{"compound": "wurtzite-stannite Cu2CdGeSe4", "system": "In_Cd, in the growth environment that most promotes this defect", "method": "r²SCAN with HSE06 band edges", "formation energy at the VBM for charge state +1 [eV]": -0.15, "formation energy at the VBM for charge state 0 [eV]": 0.78}
{"compound": "stibnite-type BiSbSe3", "system": "Sn_Bi, in the growth environment that most promotes this defect", "method": "r²SCAN+rVV10 with HSE06 band edges", "remark": "further charges may be stable", "formation energy at the VBM for charge state +1 [eV]": 0.07, "formation energy at the VBM for charge state 0 [eV]": 0.56, "formation energy at the VBM for charge state -1 [eV]": 1.05}
{"compound": "NaPbB5O9", "space_group": "P21/c, monoclinic", "system": "V_Pb, in the growth environment that most promotes this defect", "method": "r²SCAN with HSE06 band edges", "formation energy at the VBM for charge state +1 [eV]": 2.83, "formation energy at the VBM for charge state -1 [eV]": 4.34, "formation energy at the VBM for charge state -2 [eV]": 7.20}
{"compound": "luzonite-type InGa3P4", "space_group": "P-43m, cubic", "system": "P_Ga, in the growth environment that most promotes this defect", "method": "r²SCAN with HSE06 band edges", "formation energy at the VBM for charge state +2 [eV]": 0.00, "formation energy at the VBM for charge state +1 [eV]": 0.94, "formation energy at the VBM for charge state 0 [eV]": 2.13, "formation energy at the VBM for charge state -1 [eV]": 3.80, "formation energy at the VBM for charge state -2 [eV]": 5.83}
{"compound": "CsNO2", "space_group": "P3121, trigonal", "system": "V_O, in equilibrium with the host's decomposition products", "method": "r²SCAN with HSE06 band edges", "formation energy at the VBM for charge state +1 [eV]": -0.66, "formation energy at the VBM for charge state 0 [eV]": 0.99}
{"compound": "Ag2PO3F", "space_group": "C2/c", "system": "F vacancy, in the growth that favours it most", "method": "r²SCAN with HSE06 band edges", "formation energy at the VBM for charge state +1 [eV]": 0.63, "formation energy at the VBM for charge state 0 [eV]": 2.17, "formation energy at the VBM for charge state -1 [eV]": 3.88}
{"compound": "MgCdTe2", "space_group": "Pmn21, orthorhombic", "system": "V_Te, 2a (0, 0.41, 0.88), allowed μi giving the lowest defect ΔHf", "method": "r²SCAN+rVV10 with HSE06 band edges", "remark": "further charges may be stable", "formation energy at the VBM for charge state +2 [eV]": 0.04, "formation energy at the VBM for charge state +1 [eV]": 1.45, "formation energy at the VBM for charge state 0 [eV]": 1.95, "formation energy at the VBM for charge state -1 [eV]": 3.93, "formation energy at the VBM for charge state -2 [eV]": 5.89, "formation energy at the VBM for charge state -3 [eV]": 8.98}
{"compound": "Bi4In2S9", "space_group": "P-3c1, trigonal", "system": "Mg_In, in the growth environment that most promotes this defect", "method": "r²SCAN+rVV10 with HSE06 band edges", "formation energy at the VBM for charge state +1 [eV]": 1.05, "formation energy at the VBM for charge state 0 [eV]": 0.59, "formation energy at the VBM for charge state -1 [eV]": 0.59}